crystal, case, method, remark, "core-level Pd 3d5/2 binding energy (from the Fermi level, calibrated to one measured line) [eV]", core-level Pd 3d5/2 binding-energy shift (relative to the substrate's own line) [eV], initial-state part of the Pd 3d5/2 shift (relative to the substrate's own line) [eV], final-state (screening) part of the Pd 3d5/2 shift (relative to the substrate's own line) [eV]
bare Pd(111) surface, "surface Pd atom (bonded to 9 Pd, and to Al of the adsorbate; level with the adsorbate-free surface's top heavy atom; one of 2 alike) beside the adsorbed product of the step AlMe3 → AlMe2* + Me*, adsorbed at an areal density of 0.95/nm²", r2SCAN ΔSCF on r2SCAN+rVV10 geometries, "its lab check passed, but had no case like this; the product may have lower forms", 335.46, 0.38, -0.11, 0.49